Simulation summary

Zn_Al in orthorhombic potassium aluminate was studied in the study of a defect (r²SCAN, against HSE06's band edges, with one trapped carrier's self-interaction removed), where its energy of formation of the defect with the Fermi energy at the gap centre, in the growth limit that favours it equals 0.29 eV.
Within the study of a defect (r²SCAN+rVV10, against HSE06's band edges), Bi_Se in ordered CdTe0.5Se0.5 [P-4m2, #115] is found to have an energy of formation of the defect with the Fermi energy at the gap centre, in the growth limit that favours it of 1.04 eV.
Interstitial Cd in Hg2CdTe3 [Cc] was studied in the study of a defect (r²SCAN+rVV10, against HSE06's band edges), where its energy of formation of the defect with the Fermi energy at the gap centre, in the growth limit that favours it equals 0.80 eV and its interstitial formation energy at mid-gap (elemental reference) equals 0.09 eV.
F_i in platinum disulfide [P-3m1, #164] was studied in the study of a defect (r²SCAN+rVV10, against HSE06's band edges), where its energy of formation of the defect with the Fermi energy at the gap centre, in the growth limit that favours it equals 1.82 eV and its interstitial formation energy at mid-gap (elemental reference) equals -0.42 eV.
Li_i in Cu2CdSnSe2S2 [C2, #5] was studied in the study of a defect (r²SCAN, against HSE06's band edges), where its energy of formation of the defect with the Fermi energy at the gap centre, in the growth limit that favours it equals 0.64 eV and its interstitial formation energy at mid-gap (elemental reference) equals -1.26 eV.
Al_Si in Ag6SiO4(SO4) [I4_1/amd, #141] was studied in the study of a defect (r²SCAN, against HSE06's band edges), where its energy of formation of the defect with the Fermi energy at the gap centre, in the growth limit that favours it equals 1.16 eV.
Ti_Cd in Cd3Te2S [P3m1, #156] was studied in the study of a defect (r²SCAN+rVV10, against HSE06's band edges), where its energy of formation of the defect with the Fermi energy at the gap centre, in the growth limit that favours it equals 1.36 eV.
Ge on As's site in MgBeSn2As4 [I-4] was studied in the study of a defect (r²SCAN+rVV10, against HSE06's band edges), where its energy of formation of the defect with the Fermi energy at the gap centre, in the growth limit that favours it equals 1.12 eV and its defect formation energy at mid-gap on the lowest-energy site under the most favorable growth conditions equals 1.12 eV.
Al_Si in 8H-silicon carbide was studied in the study of a defect (r²SCAN, against HSE06's band edges, with one trapped carrier's self-interaction removed), where its energy of formation of the defect with the Fermi energy at the gap centre, in the growth limit that favours it equals 0.85 eV.
Ti_i in Ti6Ga2O (titanium gallium oxide) [Fm-3m, #225] was studied in the study of a defect (r²SCAN, against HSE06's band edges), where its energy of formation of the defect with the Fermi energy at the gap centre, in the growth limit that favours it equals 5.23 eV and its interstitial formation energy at mid-gap (elemental reference) equals 5.11 eV.
Within the study of a defect (r²SCAN, against HSE06's band edges), Ru_Pt in platinum pernitride [Pa-3, #205] is found to have an energy of formation of the defect with the Fermi energy at the gap centre, in the growth limit that favours it of 0.29 eV.
Be_i in CdIn4As4Se [R3m, #160] was studied in the study of a defect (r²SCAN+rVV10, against HSE06's band edges), where its energy of formation of the defect with the Fermi energy at the gap centre, in the growth limit that favours it equals 1.23 eV and its interstitial formation energy at mid-gap (elemental reference) equals 0.79 eV.
Ca vacancy in CaTiGeO5 [C2/c] was studied in the study of a defect (r²SCAN, against HSE06's band edges), where its energy of formation of the defect with the Fermi energy at the gap centre, in the growth limit that favours it equals 1.69 eV.
Within the study of a defect (r²SCAN+rVV10, against HSE06's band edges), H_i in MgSnAsP [I2_12_12_1, #24] is found to have an energy of formation of the defect with the Fermi energy at the gap centre, in the growth limit that favours it of 1.30 eV.
Ni_i in intermetallic NaBaSn [Imm2, #44] was studied in the study of a defect (r²SCAN, against HSE06's band edges), where its energy of formation of the defect with the Fermi energy at the gap centre, in the growth limit that favours it equals 0.97 eV and its interstitial formation energy at mid-gap (elemental reference) equals 0.97 eV.
Within the study of a defect (r²SCAN, against HSE06's band edges, with one trapped carrier's self-interaction removed), Cd_Sc in scandium(III) sulfide [Fddd, #70] is found to have an energy of formation of the defect with the Fermi energy at the gap centre, in the growth limit that favours it of 1.08 eV.
Within the study of a defect (r²SCAN, against HSE06's band edges), Y_V in ilmenite-type CuVO3 [R-3, #148] is found to have an energy of formation of the defect with the Fermi energy at the gap centre, in the growth limit that favours it of 3.18 eV.
Interstitial Li in Li2TaNbO6 [R3] was studied in the study of a defect (r²SCAN, against HSE06's band edges, with one trapped carrier's self-interaction removed), where its energy of formation of the defect with the Fermi energy at the gap centre, in the growth limit that favours it equals -0.59 eV and its interstitial formation energy at mid-gap (elemental reference) equals -2.34 eV.
Pt_Ag in Ag2CdSnSeS3 [Cm, #8] was studied in the study of a defect (r²SCAN+rVV10, against HSE06's band edges), where its energy of formation of the defect with the Fermi energy at the gap centre, in the growth limit that favours it equals 1.98 eV.
Within the study of a defect (r²SCAN, against HSE06's band edges), copper at the boron position in c-BN is found to have an energy of formation of the defect with the Fermi energy at the gap centre, in the growth limit that favours it of 6.35 eV.
Within the study of a defect (r²SCAN+rVV10, against HSE06's band edges), P_Te in Sc2GeTe4 [C2/m, #12] is found to have an energy of formation of the defect with the Fermi energy at the gap centre, in the growth limit that favours it of 0.62 eV and a defect formation energy at mid-gap on the lowest-energy site under the most favorable growth conditions of 0.62 eV.
S_i in Ca2Bi2O5 (calcium bismuth oxide) [P-1, #2] was studied in the study of a defect (r²SCAN, against HSE06's band edges), where its energy of formation of the defect with the Fermi energy at the gap centre, in the growth limit that favours it equals 2.54 eV and its interstitial formation energy at mid-gap (elemental reference) equals 1.32 eV.
Mg_i in strontium orthogermanate [Pna2_1, #33] was studied in the study of a defect (r²SCAN, against HSE06's band edges, with one trapped carrier's self-interaction removed), where its energy of formation of the defect with the Fermi energy at the gap centre, in the growth limit that favours it equals 1.08 eV and its interstitial formation energy at mid-gap (elemental reference) equals -1.20 eV.
P_Se in monoclinic arsenic triselenide was studied in the study of a defect (r²SCAN+rVV10, against HSE06's band edges), where its energy of formation of the defect with the Fermi energy at the gap centre, in the growth limit that favours it equals 0.96 eV.